Simulation summary

[rev-vdW-DF2] MeNCH2 adsorbed on bare Cu(111), molecular adsorption, coverage 1.14 nm⁻²: closest bonding distance of adsorbate N to surface Cu = 2.07 Å